First-principles data

Calculations on the (11-22) face of C40 niobium disilicide [P6222, #180] with DFT-PBEsol yield a surface energy σ of 2.4 J/m².
Calculations on the (111) face of cubic CsSbCl3 [Pm-3m, #221] with r2SCAN+rVV10 (remark: perhaps lowered by a distortion) yield a surface energy σ of 0.1 J/m².